Simulation summary

When Ga₃In₄As₃Sb₄ [Cm] (at 1.5 GPa) is calculated with r²SCAN, the longest distance from In to its first shell of neighbours is 2.805 Å and the change in volume is -2.668 %.
We ran r²SCAN on YSc4InN6 [Amm2] (+1.2% biaxial strain in the (001) plane) and found that its longest distance from In to its first shell of neighbours is 2.337 Å and its strain normal to the (001) plane is -1.415 %.